{"compound": "Al2O3", "system": "recoiling O atom, corundum structure, bonded to 4 Al, 190-atom cell at 0 K, kicked about 3° off [11-20], 24° from pointing at a bonded neighbour, on a line that passes 0.2 Å from the O atom 4.8 Å ahead", "method": "r²SCAN molecular dynamics", "max. KE of any other atom (E_PKA = 39.1 eV) [eV]": 11.7, "max. KE of any other atom (E_PKA = 42.8 eV) [eV]": 12.6}